Calculated properties

NaTeBr₄ in Cccm; DFT-HSE06; calculated E_gap with SO coupling 0.00 eV
NiCd₂TeO₆ in P2₁/c; r2SCAN+U; EFG tensor eigenvalue Vzz for Te 0.94 ×10²¹ V/m²; Te-site field-gradient asymmetry parameter 0.62
TaPr₃O₇ in Cmcm; DFT-r2SCAN; hole eff. mass (b direction) 1.0 m_0; a-axis hole mass mh,a 2.5 m_0; c-axis hole effective mass 5.3 m_0
ZrAl₂Sr₃O₉ in P3̄m1; DFT-r2SCAN; d ln M/d ln V 0.27; B 161 GPa
Sr3Mg4Pd4 in Immm; DFT-r2SCAN (remark: metallic, and in good metals electrons carry most of the heat); B/G 2.24; speed of sound (longitudinal) 4.03 km/s; transverse sound velocity 2.13 km/s; average acoustic velocity 2.39 km/s; characteristic Debye temperature Θ 248 K; κph,min 0.56 W m-1 K-1
Co₂YGeP in I4mm; DFT-r2SCAN; DOS(EF) 0.43 per eV per atom
AgPd₇P₂ in I4/mmm; DFT-r2SCAN (remark: metallic, and in good metals electrons carry most of the heat); B/G 3.73; speed of sound (longitudinal) 4.73 km/s; transverse sound velocity 2.10 km/s; average acoustic velocity 2.37 km/s; characteristic Debye temperature Θ 285 K; κph,min 0.81 W m-1 K-1
Cr₂MnRb₂Se₆ in C2/m; r2SCAN+rVV10; valence band edge splitting ΔEv between spin channels 0.14 eV; spin splitting between the conduction band edges 0.73 eV